Calculated properties

Compound, Space group, System, Functional, Remark, Density of states within about 0.2 eV of the Fermi level [states/eV per atom]
SrAuZn2Ga, I4mm, -, MGGAC, -, 0.447
PdPb3P4, I-42m, -, SCAN, -, 0.241
tetragonal Ti5Mo4Ir, #123, -, LDA, -, 1.230
tetragonal Pt4Te, #114, with the lattice vectors of Pt4Se, LAK, "doubtful: the average over energy may be far from the value at the Fermi level itself, and can even change the other way", 0.367